| Formula | System | Functional | Remark | Result |
|---|---|---|---|---|
| bare siloxane-terminated α-quartz SiO<sub>2</sub>(0001) | reaction Ta(NMe2)5 → Ta(NMe2)4* + NMe2* (dissociative adsorption), slab area 1.44 nm² per cell | r2SCAN+rVV10 | another bond may react more easily; may be largely strain | length of the newly formed Ta–O bond in the product 2.08 Å; length of the newly formed N–Si bond in the product 1.71 Å |
| bromine-modified monoclinic HfO<sub>2</sub>(-111) (formerly bare, O substituted by 2 Br, 3.1 per nm²) | recoil ejection of HfBr from the surface, kick away from the surface along its normal, on HfBr as a whole incl. bridging ligands, 4 Hf-O, 1 Hf-Br and 1 Br-Hf anchoring bonds, Hf 2.50 Å below the topmost atom, 1.31 nm² cell, 0 K | DFT (r2SCAN) | - | mean hafnium-oxygen bond length to the surface before the kick 2.02 Å; Hf–Br distance (bond to the surface, before recoil) 2.90 Å; Br–Hf distance (bond to the surface, before recoil) 2.80 Å; Hf-Br bond length within the group before the kick 2.67 Å; total QTAIM charge of the group prior to recoil 1.89 e; atoms-in-molecules (AIM) charge on the kicked Hf before the impulse 2.50 e |